Cu4Zn2Si2Se5S3 (P1) by HSE06 -> calculated smallest direct gap 2.098 eV
HgMg3S3Se (R3m) by HSE06 -> lowest optical phonon at the zone centre (negative if imaginary) 31.03 cm⁻¹